Ir₂TiAl in I4/mmm was studied in r2SCAN, where its shear modulus of elasticity equals 132 GPa and its Young's modulus E equals 338 GPa. Within r2SCAN+rVV10, Sb2TeCl in R-3m is found to have a r2SCAN-BTE κl ∥ a at 300 K of 2.33 W/(m K), a r2SCAN lattice thermal conductivity κL in the b direction at 300 K from the phonon Boltzmann equation of 2.33 W/(m K), a lattice contribution to the c-axis thermal conductivity at 300 K from Boltzmann transport theory at the r2SCAN level of 0.42 W/(m K), a phonon mean-free-path at a normalised accumulated thermal conductivity of 0.5 at 300 K (Peierls–Boltzmann equation, r²SCAN) of 11.3 nm, a lattice contribution to the thermal conductivity at 300 K (directional average, single isotope per element, r2SCAN + BTE) of 1.70 W/(m K) and a τ_4ph⁻¹/τ_tot⁻¹ for heat-carrying modes (r2SCAN-BTE, T = 300 K) of 12.7 %. NaBC4N4 in Fd-3m was studied in r2SCAN, where its atomic volume equals 20 Å³/atom. Dy₃SnC in Pm-3m was studied in r2SCAN, where its lowest principal value of ρe-ph at 300 K from the r2SCAN functional equals 33.99 μΩ-cm. PtSnS in P2₁3 was studied in PBEsol, with HSE06's band energies, where its acoustic-phonon contribution to the hole resistivity, to the nearest 5% equals 5 %, its momentum relaxation time τm for holes equals 65 fs, its hole mobility μh along the most favorable axis, calculated with full matrix elements equals 320 cm² V⁻¹ s⁻¹, its magnitude of the thermoelectric power α for hole doping of 10¹⁸ cm⁻³ within that model equals 480 μV/K, its hole DOS effective mass from the HSE06 band structure equals 1.25 mₑ and its hole weighted mobility μw (mobility × DOS mass^(3/2)) equals 450 cm² V⁻¹ s⁻¹. Within AMSET without the carriers' screening of phonons (r2SCAN's bands fitted to HSE06's, with spin-orbit coupling), ordered CdTe₀.₅Se₀.₅ in P-4m2 is found to have an AMSET hole drift mobility at T = 600 K of 18 cm² V⁻¹ s⁻¹, a maximum p-type power factor at 600 K from AMSET of 9.1 μW/(cm K²), a Seebeck coefficient calculated with AMSET at 600 K and a hole concentration of 10¹⁹ cm⁻³ of 369 μV/K, a peak p-type ZT at 600 K with an assumed lattice thermal conductivity of 0.38, an AMSET hole mobility along the second-best axis at 600 K of 19 cm² V⁻¹ s⁻¹ and an inverse hole lifetime due to polar phonons in the impurity-free crystal at 600 K of 144.6 per ps. Within r2SCAN, the (001) surface of Hf8Ni4N in Imma (no spin) is found to have a surface formation energy of 2.3 J m⁻². Mn₃CrSe₆(11-26) surface in R-3 was studied in r2SCAN, where its vacuum work function equals 5.2 eV. Within PBEsol, Sc₃Cu₄Ge₄ in Immm is found to have a shear modulus of elasticity of 71 GPa and a Young's modulus E of 178 GPa. Within an index that was given by hand, YHf₂Ru₃ in P4/mmm (gap: HSE06) (remark: with an index that was given by hand) is found to have a best focus (BF) difference between two pitches on the photomask of 13.5 nm, an absorber thickness for OD = 3 at λ = 193 nm of 60 nm, a photomask dense-line image contrast of 93.3 %, a film refractive index at 193 nm of 1.01 and a film k at 193 nm of 1.88. Within r2SCAN, CaGd₂O₄ in Pnma is found to have an atomic volume of 14 Å³/atom. BaAg in Pnma was studied in r2SCAN+rVV10, where its ρ equals 5.81 g cm⁻³, its decomposition energy ΔEd (compound minus competing phases) equals -22 meV/atom, its cohesive energy equals 2.94 eV atom⁻¹ and its DOS at EF equals 0.63 per eV per atom. When it is measured, the density is 5.68 g/cm³ (FeB type, X-ray diffraction). BiRe₂O₆ in C2/c was studied in r2SCAN, where its heat of formation equals -1.6 eV atom⁻¹. Ti₅Al₃N in P6₃/mcm was studied in r2SCAN, where its calculated band gap Eg equals 0.0 eV. CaHfN2 in R-3m was studied in AMSET without the carriers' screening of phonons (r2SCAN's bands fitted to HSE06's, with spin-orbit coupling), where its relative contribution of polar optical phonons to electron scattering in the pure crystal at 600 K equals 98 %, its ratio of the maximum n-type power factor along the best axis to the worst-axis power factor at the same carrier concentration (AMSET, 600 K) equals 1.0, its AMSET power factor at 600 K and optimal electron doping along the most favourable axis equals 12.8 μW/(cm K²), its σ (AMSET, ne = 10¹⁹ cm⁻³, T = 600 K) equals 70 S/cm and its electron mobility at n = 10¹⁹ cm⁻³ and 600 K (AMSET) equals 44 cm² V⁻¹ s⁻¹. Within r2SCAN+DMFT at 600 K with a fixed double counting, Hf₂NbMn₃ in Amm2 is found to have a relative change in resistivity for a tenfold reduction in the assumed scattering rate of 28 % and a paramagnetic-state electron thermal conductivity at 600 K from dynamical mean-field theory of 12.7 W/(m K). Hf₃SnN in Cmcm was studied in r2SCAN, where its ρ equals 12.63 g cm⁻³, its decomposition energy ΔEd (compound minus competing phases) equals 15 meV/atom, its cohesive energy equals 6.44 eV atom⁻¹ and its DOS at EF equals 0.47 per eV per atom. Within Boltzmann equation in PET-MAD, on a structure that the potential relaxed and DFT didn't, ZrSi₂O₆ in C2/c (temperature: 300) is found to have an average lattice thermal conductivity at 300 K from the Boltzmann transport equation with a machine-learned potential of 7.92 W/(m K), a κph at 300 K along the most thermally conductive direction, from the BTE using a machine learning potential (MLP) of 11.14 W/(m K), a phonon thermal conductivity κph in the direction where it is lowest, from the Boltzmann equation with an ML potential at 300 K of 5.82 W/(m K), an anisotropy factor κ_lat(max)/κ_lat(min) at T = 300 K from the BTE with MLIP force constants of 1.91, a mean phonon thermal conductivity κph at 300 K for isotopically pure material (Boltzmann transport, machine-learned force field) of 7.98 W/(m K) and a mode-averaged relative phonon linewidth ⟨Γ/ω⟩ (MLFF + BTE, 300 K) of 1.34 %. The (01-3) surface of ZnIn3AsSe4 in P1 was studied in r2SCAN+rVV10, where its surface formation energy equals 0.6 J m⁻². CdCN₂ in R-3m was studied in r2SCAN, where its calculated band gap Eg equals 2.7 eV. SrSn₃S₄ in Pm was studied in phonons at Γ and the response to a field (r2SCAN+rVV10), where its static dielectric constant used in AMSET equals 29.9 and its effective polar optical phonon energy ħω_po equals 27 meV. petedunnite (CaZnSi₂O₆) in C2/c was studied in Boltzmann equation in r2SCAN, where its r2SCAN BTE coherent share of κ_lat at 300 K equals 11.38 %, its lattice thermal conductivity anisotropy ratio κ_max/κ_min at 300 K (BTE, r2SCAN) equals 2.05, its lattice thermal conductivity along the least conductive direction at 300 K (BTE, r2SCAN) equals 3.79 W/(m K), its mean relative phonon linewidth at 300 K (r2SCAN) equals 2.0 % and its BTE-calculated mean phonon thermal conductivity κph at 300 K using the r²SCAN functional equals 5.25 W/(m K). GeSe₂(0001) surface in P-3m1 was studied in r2SCAN+rVV10, where its vacuum work function equals 5.9 eV. HgGa₄As₄Se in R3m was studied in AMSET (on HSE06's bands), where its electron mobility (μe) in the PD equals 2119.3 cm² V⁻¹ s⁻¹ and its hole mobility in the photodiode equals 145.3 cm² V⁻¹ s⁻¹.